Calculated properties

Calculations on the (11-20) surface of ZnWN2 (P63/mmc) (5.8 Å film) with mBEEF (remark: doubtful: it includes the strain energy of another functional's geometry) yield a specific surface energy of 2.46 J/m2.
Calculations on CrMoCN (11-20) (P3m1, no. 156) (film thickness 4.2 Å) with MACE-MPA-0 (machine-learned potential) yield a specific surface energy of 2.23 J/m2.
With GGA-PBEsol, we obtain for Ag2Ga2SSe3 (100) (C2, no. 5) (film thickness 10.9 Å) a specific surface energy of 0.65 J/m2.
With GGA-PBEsol, we obtain for Sc4Rh5In (110) (P4/mmm, no. 123) (film thickness 4.5 Å) a specific surface energy of 1.61 J/m2.
With optPBE-vdW, we obtain for ScIrO4 (001) (P2_1/c, no. 14) (film thickness 10.5 Å) (remark: doubtful: it includes the strain energy of another functional's geometry) a specific surface energy of 1.41 J/m2.
With HSE12s, we obtain for the (0001) surface of La2Pd6B (P-3m1) (5.3 Å film) (remark: doubtful: it includes the strain energy of another functional's geometry) a specific surface energy of 0.76 J/m2.
With r²SCAN, we obtain for NbAu2 (001) (I4/mmm, no. 139) (film thickness 12.1 Å) a specific surface energy of 1.17 J/m2.
Calculations on Sr2SbBr (101) (I4_1/amd, no. 141) (film thickness 17.5 Å) with r²SCAN yield a specific surface energy of 0.41 J/m2.
With r²SCAN, we obtain for Ba4CaZn (101) (P4/mmm, no. 123) (film thickness 8.0 Å) a specific surface energy of 0.45 J/m2.
Calculations on the (11-20) surface of ScAu2Zn2Ga (P-3m1) (8.9 Å film) with r²SCAN+SOC (remark: doubtful: it includes the strain energy of another functional's geometry) yield a specific surface energy of 1.04 J/m2.
With HSE, we obtain for Zr2NbPd (110) (P4/mmm, no. 123) (film thickness 7.1 Å) (remark: doubtful: it includes the strain energy of another functional's geometry) a specific surface energy of 2.00 J/m2.
With r²SCAN, we obtain for 15R-zinc monosulfide (11-20) (film thickness 7.6 Å) a specific surface energy of 0.52 J/m2.
Calculations on the (110) surface of VCo3Ga2 (P4/mmm) (5.7 Å film) with AM05 (remark: doubtful: it includes the strain energy of another functional's geometry) yield a specific surface energy of 2.30 J/m2.
Calculations on Ti3V (110) (Cmcm, no. 63) (film thickness 10.8 Å) with r²SCAN yield a specific surface energy of 2.18 J/m2.
With PET-OMAD-S (machine-learned potential), we obtain for Cd2SnGeAs4 (100) (I-4, no. 82) (film thickness 6.0 Å) a specific surface energy of 0.47 J/m2.
With GGA-PBEsol, we obtain for the (010) surface of Sr3SSe2 (Immm) (12.3 Å film) a specific surface energy of 0.40 J/m2.